crystal; space group; functional; calculated bandgap [eV]
KTlAl2Te4; Cc; HSE06; 2.36